| Compound | Symmetry | System | Theory | Remark | Specific surface energy [J/m^2] |
|---|---|---|---|---|---|
| M-YTaO4 | - | (110)-oriented surface, 14.2 Å film | LDA | doubtful: it includes the strain energy of another functional's geometry | 1.32 |
| orthorhombic Cd5SeTe4 | Imm2 | (010)-oriented surface, 11.3 Å film | PBEsol | - | 0.29 |
| rhombohedral Co2Se3 | R-3c | (0001)-oriented surface, 10.3 Å film | MS-PBEl | doubtful: it includes the strain energy of another functional's geometry | 0.99 |
| cubic AgCuSn | F-43m | (110)-oriented surface, 10.7 Å film | optB86b-vdW | doubtful: it includes the strain energy of another functional's geometry | 0.99 |
| orthorhombic Ba2TaAs3 | Cmcm | (100)-oriented surface, 6.4 Å film | r2SCAN | - | 0.64 |
| tetragonal Hf2Co2In | P4/mbm | (100)-oriented surface, 10.6 Å film | PBEsol | - | 1.98 |
| monoclinic AuAg2Sn4 | C2/m | (001)-oriented surface, 5.5 Å film | r2SCAN | - | 0.50 |
| MoFePtNi | I-4m2 | (100) surface, 7.2 Å film | BEEF-vdW | doubtful: it includes the strain energy of another functional's geometry | 2.40 |